First-principles data

According to RPBE//rev-vdW-DF2, *NH₃ → *NH₂ + *H on C₂H₅*-precovered Ru(101̄5), 5.9 C₂H₅* nm⁻² (simulation cell of 1.35 nm² in the surface plane) (remark: the layer rearranges into a lower form than its reference; the layer has a lower arrangement that the search missed; the layer rearranges into a higher form than its reference, and a lower one may exist; the search may have missed a lower arrangement of the layer) has a reverse activation barrier from the separately adsorbed products of 1.47 eV. According to r²SCAN+rVV10, gallium-doped zinc blende Zn₀.₆₇Mg₀.₃₃O, 12.5% of cation sites, with vacancy compensation on 6.25% of cation sites (0 GPa, Zn₂₃Mg₁₆Ga₆O₄₈ quasirandom supercell, single configuration) (remark: not checked against measurements) has a lattice constant a of 4.537 Å. According to r²SCAN-D4//ωB97X-D3(BJ), the fragmentation of gaseous Ta(OH) into Ta⁻ and OH upon electron attachment (remark: not checked against measurements; an atom's spin-orbit lowering may be too small) has a thermochemical threshold energy at 0 K of 4.54 eV. At the r²SCAN + spin-orbit coupling + Boltzmann transport level, TiAl3-type Pd₃Ta (remark: the same calculation in r2SCAN missed its lab check) shows a phonon-limited resistivity at 373 K (along a) of 11.9 μΩ cm, a phonon-limited resistivity at 373 K (along c) of 17.2 μΩ cm and a phonon-limited resistivity at 373 K (averaged over directions) of 13.2 μΩ cm. At the LDA level, Al₀.₇₅Sc₀.₂₅N (wurtzite), O content 6.25% of anion sites, compensating cation vacancies 2.08% of cation sites ((0001) film, -1% biaxial strain, one Al₃₅Sc₁₂N₄₅O₃ SQS, single-domain) (remark: not checked against measurements) shows an elastic constant C11 of 321 GPa, an elastic constant C12 of 159 GPa, an elastic constant C13 of 129 GPa, an elastic constant C33 of 259 GPa and an elastic constant C44 of 91 GPa. At the PBE0-D3(BJ)//ωB97X-D3(BJ) level, the gas-phase ion-pair formation e⁻ + ZnEtBr → ZnBr⁻ + C2H5⁺ + e⁻ (remark: not checked against measurements) shows a thermochemical threshold energy at 0 K of 8.79 eV. According to rev-vdW-DF2, W-site Au in free-standing 2H-WS₂ single layer (remark: not checked against measurements) has a formation energy when neutral (from fcc Au and bcc W) of 6.68 eV. According to r²SCAN + T-matrix and Boltzmann transport, Zr_Al in w-AlN (q = +1, defect density 1×10²⁰ cm⁻³, without phonon-carrier scattering) (remark: this method missed its lab check on dopants that give free carriers; the defect's scattering is probably a little low) has a mean phonon-defect scattering rate from the force-constant change alone (2 THz) of 0.46 ns⁻¹, a mean phonon-defect scattering rate from the force-constant change alone (3 THz) of 2.6 ns⁻¹, a mean phonon-defect scattering rate from the force-constant change alone (4 THz) of 10 ns⁻¹, a mean phonon-defect scattering rate from the force-constant change alone (6 THz) of 91 ns⁻¹, a mean phonon-defect scattering rate from the force-constant change alone (8 THz) of 65 ns⁻¹ and a mean phonon-defect scattering rate from the force-constant change alone (12 THz) of 26 ns⁻¹. At the HSE06 on r²SCAN geometries level, an O atom (bonded to 2 In and 2 Zn; 2.53 Å from the defect) at an O vacancy (charge 0; the missing O was bonded to 2 In and 2 Zn; nearest metals In at 1.6 Å, In at 1.9 Å, Zn at 2.4 Å, Zn at 3.1 Å and Ga at 3.6 Å) in low-density non-crystalline InGaZnO₄ (mass density 5.53 g/cm³) (remark: such values missed their lab check; a learned potential made the glass) shows a quadrupole coupling C_Q of ¹⁷O of -1.51 MHz. At the PBEsol ΔSCF on r²SCAN+rVV10 geometries level, a C atom (in CO; bonded to O, and to 3 Mo of the surface) of the adsorbed product of the step Ru(dmbd)(CO)3 → Ru(dmbd)(CO)2* + CO* (dmbd = 2,3-dimethylbutadiene) on bare Mo(110) surface (areal coverage of 0.89 per square nanometer) (remark: not checked against measurements; the product may have lower forms) shows a core-level C 1s binding-energy shift (relative to C bonded to O and Ru in gaseous Ru(dmbd)(CO)3, after adding the adsorbate-free surface's work function) of -3.54 eV. According to PBE0-D3(BJ), the gas-phase reaction InBr3 → InBr2 + Br has a In-Br distance to the leaving ligand in the reactant of 2.436 Å, a total Wiberg-Mayer bond order to the leaving ligand of 0.98, a relaxed force constant of the bond that breaks of 194 N/m, a Bader charge on the leaving ligand in the reactant of -0.47 e and an electronic dissociation energy to unrelaxed fragments of 321 kJ/mol. At the RPBE//rev-vdW-DF2 level, *CH₃NCCH₂ → *CH₂CNCH₂ + *H on CoSi₂(111) (Si-terminated) (remark: not checked against measurements) shows a reaction energy (each species adsorbed separately) of 1.20 eV. According to r²SCAN + T-matrix and Boltzmann transport, Sb_Si in 4H-SiC (polytype 4H, site Si_h, q = +1, N_def = 1E20 cm^-3, carrier scattering excluded, direction-averaged) (remark: this method missed its lab check on dopants that give free carriers; the defect's scattering is probably a little low) has a lattice thermal conductivity at 300 K (free paths limited by boundaries to 20 nm) of 25.6 W/(m K), a lattice thermal conductivity at 300 K (free paths limited by boundaries to 100 nm) of 54.0 W/(m K) and a lattice thermal conductivity at 300 K (free paths limited by boundaries to 1000 nm) of 87.2 W/(m K). According to RPBE, diffusion of the W vacancy along the (211) twin boundary in C11b WSi2 (remark: not checked against measurements; may depend on the cell's width) has a migration barrier (along [1-20]) of 3.48 eV, a migration barrier (along [21-5]) of 3.48 eV, a migration barrier in the easiest direction minus the bulk's of -2.26 eV and a migration barrier in the easiest direction minus the bulk's, plus the segregation energy of -2.67 eV. According to LC-ωPBE-D3(BJ)/SMD//B3LYP-D4 with no outer waters, the reduction half-reaction [Mn(OH)₂(H₂O)₄]⁺ + H⁺ + e⁻ ⇌ [Mn(OH)(H₂O)₅]⁺ in aqueous solution (remark: the same calculation in ωB97M-V/SMD missed its lab check; the method's mean absolute error on like measurements is 0.44 V) has a standard reduction potential vs SHE of 1.14 V. At the r2SCAN level, Mn on Hf's site in HfZrO4 in Pc (net spin 2 μB at charge +1 and 3 μB at charge 0) (remark: the spin is unsure; may be a broken-symmetry spin state; the host also self-traps holes; such energies were too low in their lab check) shows a vertical photoionization energy (hole release from charge +1) of 1.11 eV. According to r²SCAN+rVV10, Ce-doped polar orthorhombic HfO₂ (Pca2₁) with Ce on 6.25% of cation sites ((111) epitaxial film, 0% biaxial strain, alloy modeled by one Hf₃₀Ce₂O₆₄ SQS) has a volume per cation site of 33.64 Å³, a mean polar displacement of the anions from their fluorite sites of 0.279 Å and a mean in-plane stress (positive if tensile) of 0.3 GPa. At the r2SCAN level, an In atom (neighbours O at 2.10, 2.11, 2.13, 2.16 and 2.19 Å; nearest metal Zn at 3.06 Å; 2.42 Å from the defect) at an O vacancy (charge +2; the missing O was bonded to 3 In and 1 Zn; nearest metals In at 2.4 Å, In at 2.6 Å, Zn at 2.6 Å, In at 2.7 Å and In at 3.3 Å) in amorphous In-Ga-Zn-O (In:Ga:Zn = 4:1:1) (remark: not checked against measurements; a learned potential made the glass; without the cell's charged background, about 0.2 eV higher per unit of positive charge; with the core hole its sign may differ) shows an initial-state In 1s binding-energy shift (relative to its element's mean in the defect-free film) of 0.70 eV and an initial-state In 1s binding-energy shift (relative to the same atom without the defect) of 0.55 eV. According to r²SCAN+rVV10, a C atom (in CO; bonded to O, and to 3 Rh of the surface) of reacted COS (split into CO (on Rh) and S (on Rh)) on bare Rh(111) (coverage 1.01 per nm²) (remark: other products may be lower) has a bond length C-O of 1.18 Å, a shortest bond length C-Rh (to the surface) of 2.06 Å, a longest bond length C-Rh (to the surface) of 2.07 Å and a height above the adsorbate-free surface's top heavy atom of 1.4 Å. According to RPBE//r²SCAN+rVV10, the reaction Ge2H6(g) + H* → GeH3* + GeH4(g) (exchange with a surface group; the molecule's Ge atom gives one of its own H atoms to the leaving group, and takes the surface's) at a surface Si atom on Si(001)-(2×1)-H surface (2.36 nm² slab cell) (remark: not checked against measurements) has an adsorption energy before reaction (negative if bound) of 0.38 eV, a reaction energy (from the separated reactants to the separated products) of 0.03 eV, a reaction energy (from the separated reactants to the adsorbed products, before desorption) of 0.16 eV and a desorption energy of the gaseous product of -0.12 eV. At the PBEsol level, the Σ61 (954)[-111] symmetric tilt grain boundary in bcc Ta (remark: not checked against measurements; may depend on the cell's size) shows a work of separation of 5.02 J/m². According to r2SCAN, a substitutional Cl impurity at the Al site in Al3Y in P6_3/mmc (remark: not checked against measurements) has a formation energy relative to that of Cl's most stable site (extreme Al-rich limit, where a native defect costs no energy) of 0.29 eV, a formation energy relative to that of Cl's most stable site (extreme Y-rich limit, where a native defect costs no energy) of 0.00 eV and a formation energy relative to that of Cl's most stable site (chemical potentials midway between their two extremes) of 0.00 eV. At the ωB97M-V//ωB97X-D3(BJ) level, the Ti(OH)₃ + OH⁺ product channel in the gas-phase dissociation of Ti(OH)₄⁺ (remark: not checked against measurements) shows a dissociation energy at 0 K of 6.96 eV. At the ωB97M-V/SMD//B3LYP-D4 with 12 explicit outer waters level, [Ru(C₂H₇NO)(H₂O)₄]2+ (solvent: water) (octahedral, singlet, ligand bound by 1 alcohol OH and 1 amine N, protonated at coordinated alcohol O; ligand, in any protonation state: ethanolamine) shows a total intrinsic atomic orbital charge on the outer waters of 0.45 e.